- aqueous cleavage of the Si-N bond of SiF3-NHSiH3 (a cluster model of silicon nitride) by NH2OH (by its O), 3 additional explicit water molecules, 1 M etchant, associative mechanism: PBE0-D3(BJ)/SMD//B3LYP-D4 (remark: this method missed its lab check; no saddle was found, so a constrained structure stands in for it) ΔG_TS1 relative to the sum of the isolated reactants (Si–O bond making, T = 25 °C) 26.0 kJ mol⁻¹
- aqueous Ge(SiH3)3-SiH3 + OH⁻ reaction (Ge–Si cleavage, SiGe cluster model), direct mechanism with no adduct intermediate, 3 additional explicit waters, etchant concentration 1 mol/L: ωB97M-V/C-PCM//B3LYP-D4 (remark: this method missed its lab check; in ωB97M-V/SMD it lies below a neighboring minimum, so is no barrier from that side) Gibbs free energy change from the isolated reactants to the first transition state, where the germanium–oxygen bond forms and the germanium–silicon bond breaks, at 25 °C 129.2 kJ mol⁻¹
- aqueous cleavage of the Si-Si bond of SiH2(OH)-SiH2CH3 (a cluster model of carbon-doped silicon) by F⁻, 3 additional explicit water molecules, 1 M etchant, associative mechanism: ωB97M-V/C-PCM//B3LYP-D4 (remark: this method missed its lab check; no saddle was found, so a constrained structure stands in for it) ΔG_TS1 relative to the sum of the isolated reactants (Si–F bond making, T = 25 °C) 46.0 kJ mol⁻¹
- oxidation by aqueous H2O2 of the Si–Si bond in silicon modeled as a Si(OH)3–SiH3 cluster, 3 more waters included explicitly, 1 mol dm⁻³ etchant, oxidation proceeds stepwise: PBE0-D3(BJ)/SMD//B3LYP-D4 (remark: this method missed its lab check; in ωB97M-V/SMD it lies below a neighboring minimum, so is no barrier from that side) activation free energy ΔG‡ from the isolated reactants to TS1 at 25 °C (H transfer with formation of the Si-O bond) 68.9 kJ mol⁻¹, Gibbs free energy change from the isolated reactants to the second transition state (hydrogen transfer) at 25 °C 60.1 kJ mol⁻¹
- SiH2(GeH3)-H + HF (Si-H cleavage in water, SiGe cluster model), 3 additional explicit water molecules, 1 M etchant, associative mechanism: ωB97M-V/SMD//B3LYP-D4 (remark: this method missed its lab check; in ωB97M-V/SMD it lies below a neighboring minimum, so is no barrier from that side) free energy of activation from the separated reactants to the first transition state at 25 °C (Si–F bond formation with 2 hydrogen transfers) 72.4 kJ mol⁻¹
- aqueous Si-N acid hydrolysis of Si(NHSiH3)2(NH2)-NHSiH3 (SiN cluster model) with H3O⁺, 3 additional explicit water molecules, 1 M etchant, associative mechanism: ωB97M-V/C-PCM//B3LYP-D4 (remark: this method missed its lab check; no saddle was found, so a constrained structure stands in for it) ΔG_TS1 relative to the sum of the isolated reactants (Si–O bond making, T = 25 °C) 14.1 kJ mol⁻¹
- Si–O bond-breaking reaction in the etching of SiO2 by aqueous OH⁻ with N(CH3)4⁺, modeled by the SiF3-OSiH3 cluster, 3 additional explicit water molecules, 1 M preassociated etchant, associative pathway: ωB97M-V/SMD//B3LYP-D4 (remark: this method missed its lab check; no saddle was found, so a constrained structure stands in for it; in ωB97M-V/SMD it lies below a neighboring minimum, so is no barrier from that side) activation free energy ΔG‡ from the isolated reactants to TS1 at 25 °C (H transfer with formation of the Si-O bond) 26.9 kJ mol⁻¹
- oxidation by aqueous H2O2 of the Si–Si bond in silicon modeled as a SiH2(OH)–SiH2OH cluster, 3 more waters included explicitly, 1 mol dm⁻³ etchant, oxidation proceeds stepwise: PBE0-D3(BJ)/SMD//B3LYP-D4 (remark: this method missed its lab check; in ωB97M-V/SMD it lies below a neighboring minimum, so is no barrier from that side) free energy of activation from the separated reactants to the first transition state at 25 °C (Si–O bond formation with 3 hydrogen transfers) 72.7 kJ mol⁻¹, free energy of the second transition state (2 hydrogen transfers) with respect to the isolated reactants at 25 °C 73.0 kJ mol⁻¹
- aqueous cleavage of the Si-O bond of Si(CH(CH3)2)(OH)2-OSiH3 (a cluster model of a low-k film or a silane's monolayer) by water, +3 explicit H2O, pure H2O, associative: LC-ωPBE-D3(BJ)/SMD//B3LYP-D4 (remark: this method missed its lab check; in ωB97M-V/SMD it lies below a neighboring minimum, so is no barrier from that side) free energy of activation from the separated reactants to the first transition state at 25 °C (Si–O bond formation with 2 hydrogen transfers) 105.9 kJ mol⁻¹, Gibbs free energy of TS2 (Si–O bond cleavage with H transfer) relative to the separated reactants at 25 °C 104.3 kJ mol⁻¹
- the aqueous oxidation of the Si-Si bond of Si(SiH3)F2-SiH3 (a cluster model of silicon) by H2O2 with H3O⁺, 3 further explicit waters, etchant at 1 mol/L, its parts already together, multistep oxidation: LC-ωPBE-D3(BJ)/SMD//B3LYP-D4 (remark: this method missed its lab check; in ωB97M-V/SMD it lies below a neighboring minimum, so is no barrier from that side) activation free energy ΔG‡ from the isolated reactants to TS1 at 25 °C (H transfer with formation of the Si-O bond) 46.1 kJ mol⁻¹
- aqueous SiF3-OSiH3 + H2PO4⁻ reaction (Si–O cleavage, SiO2 cluster model), 3 additional explicit water molecules, 1 M etchant, associative mechanism: r²SCAN-D4/SMD//B3LYP-D4 (remark: this method missed its lab check; no saddle was found, so a constrained structure stands in for it) ΔG_TS1 relative to the sum of the isolated reactants (Si–O bond making, T = 25 °C) 21.6 kJ mol⁻¹
- the aqueous cleavage of the Si-O bond of SiF3-OSi(OH)2F (a cluster model of SiO2) by F⁻, 3 further explicit waters, etchant at 1 mol/L, associative path: r²SCAN-D4/SMD//B3LYP-D4 (remark: this method missed its lab check; no saddle was found, so a constrained structure stands in for it; in ωB97M-V/SMD it lies below a neighboring minimum, so is no barrier from that side) ΔG_TS1 relative to the sum of the isolated reactants (Si–F bond making, T = 25 °C) -5.7 kJ mol⁻¹
- aqueous-phase Al–O bond scission in the Al2O3 cluster model Al(OH)2(H2O)-OAl(OH)2(H2O) by HO2⁻ without O–O cleavage in the anion, 3 additional explicit water molecules, 1 M etchant, pathway in which the metal first binds the incoming group: ωB97M-V/C-PCM//B3LYP-D4 (remark: this method missed its lab check; in ωB97M-V/SMD it lies below a neighboring minimum, so is no barrier from that side; includes the metal's uptake of water; the metal may hold too few waters; forms with a further bridge, which can be much lower, were left out) ΔG_TS1 relative to the sum of the isolated reactants (Al–O bond making, T = 25 °C) -47.1 kJ mol⁻¹, free energy of the second transition state (2 hydrogen transfers) with respect to the isolated reactants at 25 °C -46.0 kJ mol⁻¹
- the aqueous oxidation of the Si-Si bond of Si(OH)F-Si on an edge of a ten-atom cage cut from silicon and capped with H, as on a (100) face (a cluster model of silicon) by H2O2, 3 further explicit waters, etchant at 1 mol/L, multistep oxidation: PBE0-D3(BJ)/SMD//B3LYP-D4 (remark: this method missed its lab check; in ωB97M-V/SMD it lies below a neighboring minimum, so is no barrier from that side) activation free energy ΔG‡ from the isolated reactants to TS1 at 25 °C (H transfer with formation of the Si-O bond) 45.2 kJ mol⁻¹
- Si–Si bond oxidation by H2O2 in water (SiH2(OH)-Si(SiH3)(GeH3)2 cluster model of SiGe), 3 more waters included explicitly, 1 mol dm⁻³ etchant, oxidation proceeds stepwise: ωB97M-V/C-PCM//B3LYP-D4 (remark: this method missed its lab check; in ωB97M-V/SMD it lies below a neighboring minimum, so is no barrier from that side) free energy of activation from the separated reactants to the first transition state at 25 °C (Si–O bond formation with 2 hydrogen transfers) 90.5 kJ mol⁻¹, free energy of the second transition state (2 hydrogen transfers) with respect to the isolated reactants at 25 °C 89.3 kJ mol⁻¹
- aqueous cleavage of the Si-Si bond of SiH-Si under the dimer of a nine-atom cage cut from Si(100) and capped with H (a cluster model of silicon) by HF, direct mechanism with no adduct intermediate, 3 additional explicit waters, etchant concentration 1 mol/L: PBE0-D3(BJ)/SMD//B3LYP-D4 (remark: this method missed its lab check; no saddle was found, so a constrained structure stands in for it) Gibbs energy of the first transition state relative to the separated reactants (Si-F forms, Si-Si breaks and 2 H transfers, 25 °C) 121.9 kJ/mol
- wet-etch step in which HF in water breaks the Si-O bond of the SiO2 cluster model Si(OSiH3)F2-OSiH3, 1 further explicit water, etchant at 1 mol/L, associative path: LC-ωPBE-D3(BJ)/SMD//B3LYP-D4 (remark: this method missed its lab check; in ωB97M-V/SMD it lies below a neighboring minimum, so is no barrier from that side) activation free energy ΔG‡ from the isolated reactants to TS1 at 25 °C (H transfer with formation of the Si-F bond) 50.0 kJ mol⁻¹
- strained SiO2 etching by OH⁻(aq) (ring cluster SiF2O(SiH2O), Si-O bond broken at SiF2-O), 3 additional explicit water molecules, 1 M etchant, associative mechanism: ωB97M-V/C-PCM//B3LYP-D4 (remark: this method missed its lab check; no saddle was found, so a constrained structure stands in for it; in ωB97M-V/SMD it lies below a neighboring minimum, so is no barrier from that side) activation free energy ΔG‡ from the isolated reactants to TS1 at 25 °C (H transfer with formation of the Si-O bond) 37.5 kJ mol⁻¹
- aqueous Ga(OH)2(H2O)-AsH2 + OH⁻ reaction (Ga–As cleavage, GaAs cluster model), 4 additional explicit water molecules, 1 M etchant, hydrolysis: PBE0-D3(BJ)/SMD//B3LYP-D4 (remark: this method missed its lab check; no saddle was found, so a constrained structure stands in for it; includes the metal's uptake of water; the metal may hold too few waters) Gibbs free energy change from the isolated reactants to the first transition state, where the gallium–oxygen bond forms and the gallium–arsenic bond breaks, at 25 °C 29.9 kJ mol⁻¹
- the aqueous cleavage of the Si-Br bond of Si(SiH3)3-Br (a cluster model of silicon after a halogen's etch) by HO2⁻ (keeping its O-O bond), 3 further explicit waters, etchant at 1 mol/L, associative path: LC-ωPBE-D3(BJ)/SMD//B3LYP-D4 (remark: this method missed its lab check; no saddle was found, so a constrained structure stands in for it; in ωB97M-V/SMD it lies below a neighboring minimum, so is no barrier from that side) ΔG_TS1 relative to the sum of the isolated reactants (Si–O bond making, T = 25 °C) 24.5 kJ mol⁻¹
- wet chemical oxidation of the In-P bond in InP (cluster model In(OH)2(H2O)-PH2) by aqueous Cl2, 3 more waters included explicitly, 1 mol dm⁻³ etchant, oxidation proceeds stepwise: PBE0-D3(BJ)/SMD//B3LYP-D4 (remark: this method missed its lab check; in ωB97M-V/SMD it lies below a neighboring minimum, so is no barrier from that side; includes the metal's uptake of water; the metal may hold too few waters) Gibbs energy of the first transition state relative to the separated reactants (P-Cl forms and Cl-Cl breaks, 25 °C) 0.4 kJ/mol
- Si–Ge bond oxidation by H2O2 in aqueous solution for the Si(OSiH3)3-GeH3 cluster model of SiGe beneath its native oxide, 3 more waters included explicitly, 1 mol dm⁻³ etchant, oxidation proceeds stepwise: r²SCAN-D4/SMD//B3LYP-D4 (remark: this method missed its lab check; in ωB97M-V/SMD it lies below a neighboring minimum, so is no barrier from that side) free energy of activation from the separated reactants to the first transition state at 25 °C (Si–O bond formation with 4 hydrogen transfers) 83.4 kJ mol⁻¹
- aqueous oxidation of the Si-H bond of Si(OSiH3)3-H (a cluster model of silicon's native oxide) by H2O2 with HF, 3 additional explicit water molecules, 1 M preassociated etchant, stepwise oxidation: ωB97M-V/C-PCM//B3LYP-D4 (remark: this method missed its lab check; in ωB97M-V/SMD it lies below a neighboring minimum, so is no barrier from that side) activation free energy ΔG‡ from the isolated reactants to TS1 at 25 °C (H transfer with formation of the Si-O bond) 85.3 kJ mol⁻¹
- aqueous reaction of H3PO4 with SiF3–NH2 (a molecular model of silicon nitride) to cleave the Si–N linkage, 3 additional explicit water molecules, 1 M etchant, associative mechanism: LC-ωPBE-D3(BJ)/SMD//B3LYP-D4 (remark: this method missed its lab check; no saddle was found, so a constrained structure stands in for it) ΔG_TS1 relative to the sum of the isolated reactants (Si–O bond making, T = 25 °C) 31.4 kJ mol⁻¹
- SiH2F–GeH3 + H2O (aqueous Si–Ge cleavage, SiGe cluster model), +3 explicit H2O, pure H2O, associative: LC-ωPBE-D3(BJ)/SMD//B3LYP-D4 (remark: this method missed its lab check; in ωB97M-V/SMD it lies below a neighboring minimum, so is no barrier from that side) free energy of activation from the separated reactants to the first transition state at 25 °C (Si–O bond formation with 2 hydrogen transfers) 62.4 kJ mol⁻¹
- aqueous-phase reaction of OH⁻ with SiHF2-SiH3 (Si cluster model) that breaks the Si-Si bond, 3 additional explicit water molecules, 1 M etchant, associative mechanism: DLPNO-CCSD(T)/CBS//B3LYP-D4 plus ωB97M-V/SMD solvation (remark: this method missed its lab check; no saddle was found, so a constrained structure stands in for it) activation free energy ΔG‡ from the isolated reactants to TS1 at 25 °C (H transfer with formation of the Si-O bond) 36.7 kJ mol⁻¹
- reaction of the Cl⁻ anion with Al(OH)2(H2O)–NHAl(OH)2(H2O) (model compound for AlN) that cleaves the Al–N linkage in water, 3 additional explicit water molecules, 1 M etchant, pathway in which the metal first binds the incoming group: ωB97M-V/SMD//B3LYP-D4 (remark: this method missed its lab check; in ωB97M-V/SMD it lies below a neighboring minimum, so is no barrier from that side; includes the metal's uptake of water; the metal may hold too few waters; forms with a further bridge, which can be much lower, were left out) ΔG_TS1 relative to the sum of the isolated reactants (Al–Cl bond making, T = 25 °C) 11.4 kJ mol⁻¹
- aqueous oxidation of the Si-C bond of Si(OSiH3)3-CH3 (a cluster model of a low-k organosilicate) by peracetic acid, 3 more waters included explicitly, 1 mol dm⁻³ etchant, oxidation proceeds stepwise: PBE0-D3(BJ)/SMD//B3LYP-D4 (remark: this method missed its lab check; in ωB97M-V/SMD it lies below a neighboring minimum, so is no barrier from that side) free energy of activation from the separated reactants to the first transition state at 25 °C (Si–O bond formation with 3 hydrogen transfers) 92.3 kJ mol⁻¹
- Si–Br bond scission via acid hydrolysis with H3O⁺(aq) in the post-halogen-etch silicon model cluster Si(SiH3)3–Br, 3 additional explicit water molecules, 1 M etchant, associative mechanism: ωB97M-V/SMD//B3LYP-D4 (remark: this method missed its lab check; no saddle was found, so a constrained structure stands in for it; probably too high, as the hydronium must stay beside the bond) ΔG_TS1 relative to the sum of the isolated reactants (Si–O bond making, T = 25 °C) 61.0 kJ mol⁻¹, Gibbs free energy of TS2 (Si–Br bond cleavage with H transfer) relative to the separated reactants at 25 °C 90.1 kJ mol⁻¹
- the aqueous cleavage of the Si-Si bond of SiH2-SiH2 in the ring SiH2(SiH2)5 (a cluster model of amorphous silicon) by water, 3 further explicit waters, in pure water, associative path: r²SCAN-D4/SMD//B3LYP-D4 (remark: this method missed its lab check; in ωB97M-V/SMD it lies below a neighboring minimum, so is no barrier from that side) free energy of activation from the separated reactants to the first transition state at 25 °C (Si–O bond formation with 2 hydrogen transfers) 101.9 kJ mol⁻¹, free energy of the third transition state (2 hydrogen transfers) relative to the isolated reactants at 25 °C 90.2 kJ mol⁻¹
- aqueous oxidation of the Si-Si bond of Si(OSiH3)3-SiH3 (a cluster model of silicon under its native oxide) by peracetic acid, 3 more waters included explicitly, 1 mol dm⁻³ etchant, oxidation proceeds stepwise: ωB97M-V/SMD//B3LYP-D4 (remark: this method missed its lab check; in ωB97M-V/SMD it lies below a neighboring minimum, so is no barrier from that side) activation free energy ΔG‡ from the isolated reactants to TS1 at 25 °C (H transfer with formation of the Si-O bond) 71.4 kJ mol⁻¹
- aqueous-phase Ge–Si bond scission by HF2⁻ in the Ge(OSiH3)2(SiH3)-SiH3 model cluster for SiGe under native oxide, 3 additional explicit water molecules, 1 M etchant, associative mechanism: ωB97M-V/SMD//B3LYP-D4 (remark: this method missed its lab check; no saddle was found, so a constrained structure stands in for it) ΔG_TS1 relative to the sum of the isolated reactants (Ge–F bond making, T = 25 °C) 43.5 kJ mol⁻¹, Gibbs free energy of TS2 (Ge–Si bond cleavage) relative to the separated reactants at 25 °C 141.9 kJ mol⁻¹, G(TS3) − G(separated reactants) at 25 °C for forming the Ge–F bond with 2 H transfers 137.3 kJ mol⁻¹